CsPS3 (Immm) / PBEsol / E<sub>f</sub>: -0.7 eV per atom
CaLa2Zn (P4mm) / PBEsol / average volume per atom: 30 A^3/atom